Calculated properties

Crystal	Symmetry	Case	Theory	Result
AgSb2Se4	C2/m	121Sb Mössbauer resonance	r2SCAN+rVV10	chemical isomer shift of antimony with respect to InSb -6.09 mm/s; Mössbauer quadrupole coupling of antimony -1.56 mm/s; antimony electric field gradient (Vzz) 3.55 ×10²¹ V/m²; EFG asymmetry (Sb) 0.15
Rb2LiSb	Cmcm	121Sb Mössbauer resonance	r2SCAN+rVV10	chemical isomer shift of antimony with respect to InSb 1.11 mm/s; Mössbauer quadrupole coupling of antimony -1.20 mm/s; antimony electric field gradient (Vzz) 2.74 ×10²¹ V/m²; EFG asymmetry (Sb) 0.24
La2Pd6SbP	Pmmn	121Sb Mössbauer resonance	DFT-r2SCAN	chemical isomer shift of antimony with respect to InSb 2.49 mm/s; Mössbauer quadrupole coupling of antimony 2.77 mm/s; antimony electric field gradient (Vzz) 6.32 ×10²¹ V/m²; EFG asymmetry (Sb) 0.98
Zr2PdSb	P21/m	121Sb Mössbauer resonance	DFT-r2SCAN	chemical isomer shift of antimony with respect to InSb 2.13 mm/s; Mössbauer quadrupole coupling of antimony 1.82 mm/s; antimony electric field gradient (Vzz) -4.15 ×10²¹ V/m²; EFG asymmetry (Sb) 0.66
Pb2YSbO6	Fm-3m	121Sb Mössbauer resonance	DFT-r2SCAN	chemical isomer shift of antimony with respect to InSb 8.75 mm/s; Mössbauer quadrupole coupling of antimony 0.00 mm/s
Ba6SbAs2I3	C2/m	121Sb Mössbauer resonance	r2SCAN+rVV10	chemical isomer shift of antimony with respect to InSb 1.16 mm/s; Mössbauer quadrupole coupling of antimony -2.08 mm/s; antimony electric field gradient (Vzz) 4.74 ×10²¹ V/m²; EFG asymmetry (Sb) 0.03
La2Au3Al4Sb	P-4m2	121Sb Mössbauer resonance	DFT-r2SCAN	chemical isomer shift of antimony with respect to InSb -0.31 mm/s; Mössbauer quadrupole coupling of antimony 7.48 mm/s; antimony electric field gradient (Vzz) -17.1 ×10²¹ V/m²; EFG asymmetry (Sb) 0.00
Y2Rh3Sb	P63/mmc	121Sb Mössbauer spectrum	DFT-r2SCAN	chemical isomer shift of antimony with respect to InSb 2.66 mm/s; Mössbauer quadrupole coupling of antimony 1.04 mm/s; antimony electric field gradient (Vzz) -2.38 ×10²¹ V/m²; EFG asymmetry (Sb) 0.00
Ca3SbP	P21/c	121Sb Mössbauer spectrum	r2SCAN+rVV10	chemical isomer shift of antimony with respect to InSb 1.48 mm/s; Mössbauer quadrupole coupling of antimony 1.53 mm/s; antimony electric field gradient (Vzz) -3.50 ×10²¹ V/m²; EFG asymmetry (Sb) 0.56
LiBaSb	P63/mmc	121Sb Mössbauer resonance	r2SCAN+rVV10	chemical isomer shift of antimony with respect to InSb 1.53 mm/s; Mössbauer quadrupole coupling of antimony -0.51 mm/s; antimony electric field gradient (Vzz) 1.16 ×10²¹ V/m²; EFG asymmetry (Sb) 0.00
Pd8Pt2Sb	C2/m	121Sb Mössbauer resonance	DFT-r2SCAN	chemical isomer shift of antimony with respect to InSb 1.91 mm/s; Mössbauer quadrupole coupling of antimony 0.86 mm/s; antimony electric field gradient (Vzz) -1.96 ×10²¹ V/m²; EFG asymmetry (Sb) 0.78
CuPtSbO6	C2/c	121Sb Mössbauer resonance	DFT-r2SCAN	chemical isomer shift of antimony with respect to InSb 6.52 mm/s; Mössbauer quadrupole coupling of antimony -3.73 mm/s; antimony electric field gradient (Vzz) 8.51 ×10²¹ V/m²; EFG asymmetry (Sb) 0.02
C12H20AuF6N4Sb	P-1	121Sb Mössbauer resonance	r2SCAN+rVV10	chemical isomer shift of antimony with respect to InSb 9.89 mm/s; Mössbauer quadrupole coupling of antimony 0.69 mm/s; antimony electric field gradient (Vzz) -1.56 ×10²¹ V/m²; EFG asymmetry (Sb) 0.18
CsRbNaSb	P-3m1	121Sb Mössbauer spectrum	r2SCAN+rVV10	chemical isomer shift of antimony with respect to InSb 0.95 mm/s; Mössbauer quadrupole coupling of antimony 0.79 mm/s; antimony electric field gradient (Vzz) -1.79 ×10²¹ V/m²; EFG asymmetry (Sb) 0.00
NaMgSb	P4/nmm	121Sb Mössbauer resonance	r2SCAN+rVV10	chemical isomer shift of antimony with respect to InSb 1.17 mm/s; Mössbauer quadrupole coupling of antimony -0.53 mm/s; antimony electric field gradient (Vzz) 1.21 ×10²¹ V/m²; EFG asymmetry (Sb) 0.00
Na2TiSb2S6	C2/m	121Sb Mössbauer spectrum	DFT-r2SCAN	chemical isomer shift of antimony with respect to InSb -7.82 mm/s; Mössbauer quadrupole coupling of antimony -1.74 mm/s; antimony electric field gradient (Vzz) 3.96 ×10²¹ V/m²; EFG asymmetry (Sb) 0.18
Ti2Pd2InSb	I-42d	121Sb Mössbauer resonance	DFT-r2SCAN	chemical isomer shift of antimony with respect to InSb 2.22 mm/s; Mössbauer quadrupole coupling of antimony -0.65 mm/s; antimony electric field gradient (Vzz) 1.48 ×10²¹ V/m²; EFG asymmetry (Sb) 0.00
La3Mg2Sb3O14	R-3m	121Sb Mössbauer spectrum	DFT-r2SCAN	chemical isomer shift of antimony with respect to InSb 8.04 mm/s; Mössbauer quadrupole coupling of antimony 6.97 mm/s; antimony electric field gradient (Vzz) -15.9 ×10²¹ V/m²; EFG asymmetry (Sb) 0.07
HfTiSb	Pnma	121Sb Mössbauer resonance	DFT-r2SCAN	chemical isomer shift of antimony with respect to InSb 2.59 mm/s; Mössbauer quadrupole coupling of antimony -2.90 mm/s; antimony electric field gradient (Vzz) 6.60 ×10²¹ V/m²; EFG asymmetry (Sb) 0.18
La6Sb2TeS3	C2/m	121Sb Mössbauer resonance	r2SCAN+rVV10	chemical isomer shift of antimony with respect to InSb 1.16 mm/s; Mössbauer quadrupole coupling of antimony 0.37 mm/s; antimony electric field gradient (Vzz) -0.85 ×10²¹ V/m²; EFG asymmetry (Sb) 0.21
HfSbTe	Immm	121Sb Mössbauer resonance	r2SCAN+rVV10	chemical isomer shift of antimony with respect to InSb 0.23 mm/s; Mössbauer quadrupole coupling of antimony -11.82 mm/s; antimony electric field gradient (Vzz) 27.0 ×10²¹ V/m²; EFG asymmetry (Sb) 0.34
Sr3AcSb2N	Immm	121Sb Mössbauer resonance	r2SCAN+rVV10	chemical isomer shift of antimony with respect to InSb 1.50 mm/s; Mössbauer quadrupole coupling of antimony 2.49 mm/s; antimony electric field gradient (Vzz) -5.68 ×10²¹ V/m²; EFG asymmetry (Sb) 0.22
LiAcSbH	P3m1	121Sb Mössbauer resonance	DFT-r2SCAN	chemical isomer shift of antimony with respect to InSb 1.77 mm/s; Mössbauer quadrupole coupling of antimony -0.49 mm/s; antimony electric field gradient (Vzz) 1.12 ×10²¹ V/m²; EFG asymmetry (Sb) 0.00
Hf2ZrSb	Cmcm	121Sb Mössbauer resonance	DFT-r2SCAN	chemical isomer shift of antimony with respect to InSb 2.40 mm/s; Mössbauer quadrupole coupling of antimony 1.43 mm/s; antimony electric field gradient (Vzz) -3.25 ×10²¹ V/m²; EFG asymmetry (Sb) 0.02